Computed values

Task: estimate the rev-vdW-DF2 result for Ni/Si-terminated NiSi(111) with one Ni atom 0.3 Å below the surface replaced by Al (axes b < a < c) (remark: this method missed its lab check on pure metals).
Answer: substitution energy (Al taken from solid Al, Ni returned to ferromagnetic solid Ni) 0.77 eV and segregation energy (from the like site 4.0 Å deep, negative if this site is favored) -1.12 eV

Q: What does rev-vdW-DF2 give for N in place of one Ru atom 2.3 Å below the stepped Ru(10-15) surface (N relaxes off the site) (remark: this method missed its lab check on pure metals)?
A: The substitution energy (N taken from gaseous NH3 minus 3/2 H2, Ru returned to solid Ru) is 2.06 eV and the segregation energy (from the like site 3.9 Å deep, negative if this site is favored) is -1.56 eV.

Q: What does r2SCAN+rVV10 on rescaled rev-vdW-DF2 geometries give for Mg in place of one Rh atom 2.2 Å below the Rh(111) surface (remark: the same calculation in rev-vdW-DF2 missed its lab check on pure metals; the slab may have a lower magnetic state)?
A: The substitution energy (Mg taken from solid Mg, Rh returned to solid Rh) is -1.02 eV and the segregation energy (from the like site 4.3 Å deep, negative if this site is favored) is -0.47 eV.

Task: estimate the RPBE on rescaled rev-vdW-DF2 geometries result for a single Sb_Ir defect on a site 2.2 Å under the stepped (211) surface of Ir (remark: the same calculation in rev-vdW-DF2 missed its lab check on pure metals).
Answer: substitution energy (Sb taken from gaseous SbH3 minus 3/2 H2, Ir returned to solid Ir) 0.02 eV and segregation energy (from the like site 4.6 Å deep, negative if this site is favored) -0.40 eV